DFT results

Ta₃NbC₄ in No. 65, Cl substitutional on C (next to 1 Nb and 5 Ta), 1 out of 16
functional: PET-OMAD-S (machine-learned potential)
substitution energy: 2.3 eV

CsKSnCl₆ in No. 216
functional: DFT-PBE
remark: without LO-TO splitting
highest zone-center phonon frequency: 286 cm-1